Simulation summary

[PBE] intermetallic FeCo3 (Pm-3m): density of states within about 0.2 eV of the Fermi level = 1.019 states/eV per atom, spin polarisation near the Fermi level = -68.08 %, largest spin moment on one atom = 2.605 μB, energy relative to the Pmm2 structure = -32.22 meV/atom
[r2SCAN] TlBiS2 (thallium bismuth sulfide) (R-3m), -3.6% uniaxial strain along [11-20] (remark: without LO-TO splitting): top optical phonon = 250 cm⁻¹